Simulation summary

compound & case & method & remark & thermochemical threshold energy at 0 K [eV] \\
\hline
electron-induced heterolytic cleavage NH2I → NHI⁺ + H⁻ in the gas phase & - & PBE0-D3(BJ)//ωB97X-D3(BJ) & not checked against measurements; a ground state's spin is unsure & 12.83 \\
the gas-phase dissociative ionization e⁻ + CuCl(NCMe) → Cu(NCMe)⁺ + Cl + 2 e⁻ & NCMe: acetonitrile & ωB97M-V//ωB97X-D3(BJ) & not checked against measurements & 10.52 \\
the gas-phase dissociative ionization e⁻ + HfF4(SMe2) → HfF4 + Me2S⁺ + 2 e⁻ & - & PBE0-D3(BJ)//ωB97X-D3(BJ) & not checked against measurements & 9.19 \\
dissociative electron ionisation of an isolated PdOCl molecule into PdO⁺, atomic chlorine and 2 outgoing electrons & - & PBE0-D3(BJ)//ωB97X-D3(BJ) & not checked against measurements & 11.97 \\